Calculated properties

gallium monoarsenide (F-43m), ordered N-for-As substitution (1 per 8 As sites), neutral Ga8As7N cell of symmetry F-43m, in tension along [111], other stresses relaxed by PBEsol -> tensile Cauchy stress σ at a strain of 1% 1.23 GPa, tensile Cauchy stress σ at a strain of 2.5% 3.08 GPa, tensile Cauchy stress σ at a strain of 5% 6.00 GPa, tensile Cauchy stress σ at a strain of 6.2% 7.26 GPa, tensile Cauchy stress σ at a strain of 7.5% 8.34 GPa, tensile Cauchy stress σ at a strain of 7.8% 8.42 GPa
pristine GaN(10-10), ordered monolayer of the sulfonic acid C8H18O3S (R-SO3H → RSO3* + H*, R = octyl, H* on a surface anion), 2.43 molecules per nm², 2 per cell by rev-vdW-DF2 (remark: not checked against measurements) -> grafting energy per molecule from the vapour onto the ungrafted surface (favourable when negative) -4.29 eV, area-normalised energy of reaction between the uncoated substrate and the vapour (negative when exothermic) -10.4 eV/nm²
gas-phase CH4 activation by NiCl2 through oxidative addition to yield NiH(CH3)Cl2 by ωB97X-D3(BJ) -> standard entropy of activation at 298 K (p° = 1 bar) on the triplet surface with respect to infinitely separated reactants -79.5 J/(mol K), zero-point component of ΔH‡ for the S = 1 pathway vs. separated reactants -17.0 kJ/mol
fragmentation of surface-bound SiH3CH3 into CH3 and SiH3 adsorbates on Si-terminated TaSi2(10-12) after preadsorption of 7.9 × 10¹⁴ Br atoms/cm², 1.53 nm² cell by rev-vdW-DF2 (remark: this method missed its lab check on clean surfaces' barriers; the surface itself rearranges; an adsorbed state may be short-lived; the layer has a lower arrangement that the search missed; the layer rearranges into a higher form than its reference, and a lower one may exist; may include a further rebuilding of the surface) -> forward barrier Ea,fwd, referenced to the adsorbed reactant 3.90 eV, Ea of the reverse step, with the products adsorbed apart as the reference 2.22 eV
rutile TiO2 (P42/mnm), Rh on Ti's site, charge 0, spin 1/2, about C2h symmetry, nucleus: O with 1 Rh at 1.95 Å and 2 Ti at 1.98 to 1.99 Å, 1.95 Å from the atom with the most spin, mean of 2 alike by HSE06 -> ¹⁷O HFC principal value Aii (lowest in magnitude) 9.18 MHz, intermediate-magnitude principal value of the ¹⁷O hyperfine tensor 10.5 MHz, ¹⁷O principal hyperfine coupling constant (largest in magnitude) -39.5 MHz, core spin-polarisation contribution to A_iso(¹⁷O) 13.1 MHz
α-cristobalite SiO2(101) surface with 4.9 single silanol groups per nm², B atom (in a molecule with no bond to the surface; bonded to 3 N) of intact adsorbed B(NMe2)3, coverage 0.61 per nm² by PBEsol ΔSCF on r2SCAN+rVV10 geometries (remark: its lab check passed, but had no case like this) -> B 1s BE (vs. E_vac of the adsorbate-free surface, one-point calibration to experiment) 196.22 eV
Ru(0001) covered by a quarter monolayer of hcp-hollow O in a (2×2) structure, band of the rock of CH3 bonded to Al (mixed with the rock of CH3 bonded to Al and Ru; Al-C stretch of CH3 bonded to Al; the higher in wavenumber of 2 such; one mode per cell) at the reacting site after the step AlMe3 → AlMe2* + Me*, 1.0 nm² cell by r2SCAN+rVV10 (remark: not checked against measurements; the product may have lower forms) -> out-of-plane IR intensity per cell 65 km/mol
diamond cubic elemental silicon, (Se_Si–Se_Si) defect complex, charge +1, spin 1/2, about D3d symmetry, nucleus: Si with 4 Si at 2.35 to 2.37 Å, 2.35 Å from the atom with the most spin, mean of 12 alike by DD-PBE0 on HSE06 geometries (remark: probably depends on the cell's size; sensitive to the k-mesh) -> spin-up minus spin-down electron count in the atom's Voronoi cell 0.009 electrons
interstitial Nb atom in amorphous hydrogenated silicon carbonitride, a-SiCN:H, containing 39 at.% H, charge 0, mean over cells by r2SCAN (remark: not checked against measurements; the glass is a bond-switching model; a saddle is unconfirmed; a lower path may be missing; charge or spin leaves the guest in some cells) -> migration energy barrier to a distance of 10 Å, referenced to the lowest site 4.13 eV
alpha-Al2O3 (R-3c), F on O's site next to Zn on Al's site, charge -1, spin 1/2, about C1 symmetry, nucleus: Zn with 3 O at 1.93 to 2.24 Å and 1 F at 2.06 Å, part of the defect and with the most spin by HSE06 (remark: this charge is never the stable one) -> quadrupole coupling constant of ⁶⁷Zn 19.8 MHz, η 0.79, spin-up minus spin-down electron count in the atom's Voronoi cell 0.224 electrons, Ns↑ − Ns↓ in the atom's PAW sphere 0.095 electrons, atomic p spin population ρp (PAW sphere) 0.038 electrons, Nd↑ − Nd↓ in the atom's PAW sphere 0.005 electrons
uncovered (110) surface of SnO2 with the rutile structure, ordered monolayer of the phosphonic acid C6H7O3P (R-PO(OH)2 → RPO3H* + H*, R = phenyl, H* on a surface anion), 2.33 molecules per nm², 1 per cell by rev-vdW-DF2 (remark: sensitive to the slab's thickness; protons moved, so the layer isn't quite the equation's product) -> average number of molecule–surface bonds 2 per molecule, mean O_ads–Sn_surf bond length 2.07 Å
clean TiN(100) surface, N atom (in C4H12NSi; bonded to 2 C and Si, and to Ti of the surface) of the adsorbed product of the step SiH2(NEt2)2 → SiH2(NEt2)* + NEt2*, coverage 0.86 per nm² by RPBE ΔSCF on r2SCAN+rVV10 geometries (remark: not checked against measurements; the program warned about the relaxation's electronic state; the product may have lower forms; the hole is probably overscreened in this small cell) -> core-level N 1s binding-energy shift (relative to N bonded to 2 C and Si in gaseous SiH2(NEt2)2, after adding the adsorbate-free surface's work function) -0.91 eV
iridium monosilicide (Pnma), point defect Y_Si by RPBE on r2SCAN geometries (remark: not checked against measurements) -> solution energy of Y relative to bulk Y and bulk Si 1.65 eV
reaction Al(N(CH3)2)2(dmap)* → Al(N(CH3)2)(dmap)* + N(CH3)2* on Al/Cu-terminated η2-CuAl(001) (axes b < c < a), dmap: 1-dimethylamino-2-propoxide by harmonic transition-state theory on RPBE//rev-vdW-DF2 -> log10 of the rate constant of the forward reaction in s⁻¹ at 200 °C 5.6, log10 of the rate constant of the forward reaction in s⁻¹ at 300 °C 7.2, log10 of the rate constant of the forward reaction in s⁻¹ at 400 °C 8.3, log10 of the backward rate constant in site⁻¹ s⁻¹ at 300 °C and unit coverages 3.5, log10 of the reactive sticking probability at 300 °C -7.7
the reaction N2H4* → NH2NH* + H* on Mo(110) precovered with 12.5 CO per nm², 1.12 nm² cell by RPBE//rev-vdW-DF2 -> Ea of the reverse step, with the products adsorbed apart as the reference 1.67 eV, coverage-induced shift of the transition-state energy from its clean-surface value, both relative to the gas phase 1.76 eV
one N2 molecule on free-standing monolayer h-BN with a ten-atom hole (two fused rings) whose 8 rim atoms each carry one H, the relaxed defect's two sides differ, and one is called the upper, in its physisorption well on the upper side on the way in by HSE06-D3(BJ) on r2SCAN+rVV10 geometries -> calculated zone-center energy gap in a periodic sheet of 94 atoms 5.34 eV